HSE06 on r2SCAN geometries gives an O atom (bonded to 4 In; 3.13 Å from the defect) at interstitial H (charge -1; as H on metal; nearest metals In at 2.0 Å, In at 2.0 Å, In at 2.7 Å, In at 3.1 Å and In at 3.2 Å) in amorphous indium zinc oxide with an atomic In:Zn ratio of 5:1 (remark: such values missed their lab check; a learned potential made the glass; usually not the lowest form at this charge; includes a lasting rearrangement of the glass) a ¹⁷O quadrupole coupling C_Q (eQV_zz/h) of -1.74 MHz.
HSE06 on r2SCAN geometries gives an O atom (bonded to 4 In; 2.64 Å from the defect) at interstitial H (charge -1; as a hydroxyl; nearest metals In at 2.5 Å, In at 2.6 Å, In at 2.8 Å, In at 2.8 Å and Zn at 3.4 Å) in amorphous indium gallium zinc oxide with an atomic ratio of In:Ga:Zn = 10:1:1 (remark: such values missed their lab check; a learned potential made the glass; it may ionize in a larger cell; metals trap two of the electrons, and in HSE06 such forms are almost never as stable as charge +1) a ¹⁷O quadrupole coupling C_Q (eQV_zz/h) of 1.46 MHz.
r²SCAN predicts that an O atom (bonded to 2 In and 2 Zn; 3.94 Å from the defect) at interstitial H (charge -1; as H on metal; nearest metals In at 1.9 Å, In at 1.9 Å, Zn at 2.9 Å, Ga at 3.1 Å and Zn at 3.7 Å) in amorphous InGaZnO4 (cooled at 270 K/ps) (remark: such values missed their lab check; a learned potential made the glass; usually not the lowest form at this charge) has a ¹⁷O quadrupole coupling C_Q (eQV_zz/h) of -2.57 MHz and an asymmetry parameter of the nuclear quadrupole interaction of 0.79.
LAK on r2SCAN geometries gives an O atom (bonded to 2 In, 1 Ga and 1 Zn; 3.27 Å from the defect) at an O vacancy holding one H (charge +1; as H on metal; the missing O was bonded to 2 In and 2 Zn; nearest metals In at 1.9 Å, Zn at 2.5 Å, In at 2.6 Å, Zn at 3.0 Å and Zn at 3.4 Å) in amorphous In-Ga-Zn oxide (In:Ga:Zn = 1:1:2) (remark: such values missed their lab check; a learned potential made the glass) a ¹⁷O quadrupole coupling C_Q (eQV_zz/h) of -1.53 MHz.
HSE06 on r2SCAN geometries predicts that an O atom (bonded to 4 Zn; 3.52 Å from the defect) at an O vacancy (charge +2; the missing O was bonded to 4 Zn; nearest metals Zn at 2.0 Å, Zn at 2.4 Å, Zn at 2.4 Å, Zn at 2.5 Å and Zn at 3.2 Å) in amorphous indium zinc oxide with an atomic In:Zn ratio of 1:5 (remark: such values missed their lab check; a learned potential made the glass; includes a lasting rearrangement of the glass) has a ¹⁷O quadrupole coupling C_Q (eQV_zz/h) of -2.50 MHz.
LAK on r2SCAN geometries predicts that an O atom (bonded to 2 Ga and 1 Zn; 3.52 Å from the defect) at an O vacancy (charge 0; the missing O was bonded to 1 Ga and 2 Zn; nearest metals Zn at 1.4 Å, Ga at 1.5 Å, Zn at 2.2 Å, Ga at 3.2 Å and Ga at 3.5 Å) in amorphous gallium zinc oxide with an atomic Ga:Zn ratio of 1:2 (remark: such values missed their lab check; a learned potential made the glass) has a ¹⁷O quadrupole coupling C_Q (eQV_zz/h) of 5.04 MHz.
HSE06 on r2SCAN geometries gives an O atom (bonded to 2 In and 1 Zn; to 2 In and 2 Zn without the defect; 3.08 Å from the defect) at an O vacancy (charge +2; the missing O was bonded to 2 In and 1 Ga; nearest metals In at 2.2 Å, In at 2.5 Å, Ga at 3.0 Å, Ga at 3.1 Å and In at 3.3 Å) in amorphous In-Ga-Zn oxide (In:Ga:Zn = 3:1:2) (remark: such values missed their lab check; a learned potential made the glass; includes a lasting rearrangement of the glass; the sign means little, as η is near 1) a ¹⁷O quadrupole coupling C_Q (eQV_zz/h) of -4.40 MHz.
r²SCAN gives an O atom (bonded to 1 In, 1 Ga and 1 Zn; 2.56 Å from the defect) at an O vacancy holding one H (charge +1; as H on metal; the missing O was bonded to 1 Ga and 3 Zn; nearest metals Ga at 1.7 Å, Zn at 2.1 Å, Zn at 2.1 Å, Zn at 2.3 Å and Ga at 3.0 Å) in amorphous indium gallium zinc oxide with an atomic ratio of In:Ga:Zn = 1:3:2 (remark: such values missed their lab check; a learned potential made the glass) a ¹⁷O quadrupole coupling C_Q (eQV_zz/h) of 1.97 MHz and an asymmetry parameter of the nuclear quadrupole interaction of 0.79.
r²SCAN predicts that an O atom (bonded to 3 In and 1 Zn; 3.69 Å from the defect) at interstitial H (charge +1; as a hydroxyl; nearest metals Ga at 2.4 Å, Ga at 2.7 Å, In at 2.7 Å, Zn at 2.8 Å and Ga at 2.9 Å) in amorphous In-Ga-Zn oxide (In:Ga:Zn = 2:3:1) (remark: such values missed their lab check; a learned potential made the glass) has a ¹⁷O quadrupole coupling C_Q (eQV_zz/h) of 1.56 MHz and an asymmetry parameter of the nuclear quadrupole interaction of 0.27.
HSE06 on r2SCAN geometries gives an O atom (bonded to 2 In and 2 Ga at 1.89 to 2.42 Å) in amorphous indium gallium zinc oxide with an atomic ratio of In:Ga:Zn = 4:2:3 (defect-free, quenched sample 4) (remark: such values missed their lab check; a learned potential made the glass) a ¹⁷O quadrupole coupling C_Q (eQV_zz/h) of -2.12 MHz.
HSE06 on r2SCAN geometries gives an O atom (bonded to 1 In, 1 Ga and 1 Zn; 3.56 Å from the defect) at interstitial H (charge +1; as a hydroxyl; nearest metals Zn at 2.5 Å, Zn at 2.5 Å, In at 2.7 Å, Ga at 2.9 Å and Zn at 3.0 Å) in amorphous indium gallium zinc oxide with an atomic ratio of In:Ga:Zn = 1:3:6 (remark: such values missed their lab check; a learned potential made the glass; the structure isn't a minimum in HSE06) a ¹⁷O quadrupole coupling C_Q (eQV_zz/h) of 5.79 MHz.
r²SCAN predicts that an O atom (bonded to 1 In and 3 Zn; 3.64 Å from the defect) at interstitial H (charge -1; as a hydroxyl; nearest metals Zn at 2.3 Å, Zn at 2.4 Å, Zn at 2.5 Å, In at 2.8 Å and Zn at 3.0 Å) in amorphous indium zinc oxide with an atomic In:Zn ratio of 1:2 (remark: such values missed their lab check; a learned potential made the glass; metals trap two of the electrons, and in HSE06 such forms are almost never as stable as charge +1) has a ¹⁷O quadrupole coupling C_Q (eQV_zz/h) of -2.33 MHz and an asymmetry parameter of the nuclear quadrupole interaction of 0.71.